Calculated properties

formula & symmetry & system & theory & remark & result \\
\hline
ZrSiO$_4$ & #141 & Ta substituting for Si (TaSi), Δμ$_i$ = 0 for all elements, relative to the elemental phases & r²SCAN with HSE06 band edges & not converged with the cell's size; not checked against measurements & formation energy with the Fermi level at midgap 1.56 eV; favoured charge state with the Fermi energy at the middle of the band gap 1 e \\
fluorite CaF$_2$ & - & Cr in an interstitial position ($\mathrm{Cr_{i}}$), Δμ$_i$ = 0 for all elements, relative to the elemental phases & DFT-HSE06 & a lower state may be missing; a hybrid suits this metal reservoir poorly; not checked against measurements & formation energy with the Fermi level at midgap 1.50 eV; favoured charge state with the Fermi energy at the middle of the band gap 2 e; ΔE$_f$(q = +3) with the Fermi energy at the VBM -11.20 eV; ΔE$_f$(q = +2) with the Fermi energy at the VBM -7.94 eV; ΔE$_f$(q = +1) with the Fermi energy at the VBM -2.01 eV; ΔE$_f$(q = -1) with the Fermi energy at the VBM 14.72 eV \\
Ta$_3$N$_5$ & #63 & Sc substituting for Ta (ScTa), Wyckoff 4c, CN = 6 (N), d$_{avg}$ = 2.08 Å, μ$_i$ = μ$_i$(elemental phase) & DFT-HSE06 & a lower state may be missing; a hybrid suits this metal reservoir poorly; not checked against measurements & formation energy with the Fermi level at midgap 0.47 eV; favoured charge state with the Fermi energy at the middle of the band gap -2 e; ΔE$_f$(q = -2) with the Fermi energy at the VBM 2.74 eV \\
luzonite Ga$_{0.75}$Al$_{0.25}$As & - & Ni substituting for Ga (NiGa), ordered structure, atoms exchanged with the bulk elements & rev-vdW-DF2 with HSE06 band edges & not checked against measurements & formation energy with the Fermi level at midgap 1.57 eV; favoured charge state with the Fermi energy at the middle of the band gap -1 e \\